{"compound": "Y2HfAs3", "space_group": "P-3m1", "system": "on the lattice of Y2HfP3", "method": "rev-vdW-DF2", "near-Fermi-level density of states (DOS, window half-width ≈ 0.2 eV) [states/eV per atom]": 0.262}
{"compound": "DyTi2Co2", "space_group": "I4/mmm", "system": "+1.5% uniaxial strain along [100], other dimensions held", "method": "DFT (r2SCAN)", "degree of spin polarisation around EF [%]": -40.57, "largest atomic spin magnetic moment [μB]": 4.780, "stress along the uniaxial loading direction (positive for tension) [GPa]": 2.746}
{"compound": "CuAu-I-type MnNi", "method": "PET-OMat-S (machine-learned potential)", "formation enthalpy [eV/atom]": -0.1}
{"compound": "Bi2OTe2", "space_group": "Cmc2_1", "method": "revTPSS", "remark": "doubtful: it includes the strain energy of another functional's geometry", "formation enthalpy [eV/atom]": -0.5}
{"compound": "Be3ZnSe4", "space_group": "P-43m", "system": "under 10 GPa", "method": "DFT (LDA)", "average ε∞": 6.528, "static refractive index n(0) averaged over directions": 2.555, "birefringence Δn (ne − no)": 0.000}
{"compound": "CdBe7S5Se3", "space_group": "P3m1", "system": "(0001)-plane biaxial strain: +0.5%", "method": "GLLB-SC", "calculated direct band gap [eV]": 3.436}
{"compound": "RuIrCuAl3", "space_group": "P2/m", "method": "SevenNet-0 (machine-learned potential)", "remark": "without LO-TO splitting", "highest-frequency Γ mode without LO–TO splitting [1/cm]": 348}
{"compound": "Hf2VIn", "space_group": "P4/mmm", "method": "DFT-PBEsol", "remark": "without LO-TO splitting", "highest-frequency Γ mode without LO–TO splitting [1/cm]": 206}
{"compound": "Rb2Zn2PAs", "space_group": "P-6m2", "method": "DFT-PBEsol", "Debye temperature from elastic constants [K]": 270.3}
{"compound": "Hf2GaC", "space_group": "R-3m", "system": "-0.75% axial strain in the [11-20] direction", "method": "SevenNet-l3i5 (machine-learned potential)", "mean atomic volume [Å³ per atom]": 16}
{"compound": "Ba2HfTiRh2As4", "space_group": "C222", "method": "hybrid DFT (HSE06)", "calculated band-gap energy [eV]": 0.0}
{"compound": "GeSi3", "space_group": "Cc", "system": "+1.5% axial strain in the [100] direction", "method": "DFT (LDA)", "calculated band-gap energy [eV]": 0.0}
{"compound": "CuAlSTe", "space_group": "Cc", "system": "+2% biaxial strain in the (001) plane", "method": "GW (G₀W₀@r2SCAN)", "calculated band-gap energy [eV]": 2.1}
{"compound": "BeCdZn2S4", "space_group": "R3m", "system": "+3% biaxial strain in (0001), no Poisson relaxation", "method": "DFT-PBEsol", "remark": "without LO-TO splitting", "highest-frequency Γ mode without LO–TO splitting [1/cm]": 578}
{"compound": "Pb3SnTe4", "space_group": "R-3m", "method": "BEEF-vdW", "remark": "doubtful: it includes the strain energy of another functional's geometry", "formation enthalpy [eV/atom]": -0.4}
{"compound": "Rb2ScInBr6", "space_group": "R-3", "method": "PET-MAD-S 1.6 (machine-learned potential)", "lowest optical-branch frequency at the BZ center (negative for an imaginary mode) [1/cm]": 20.27}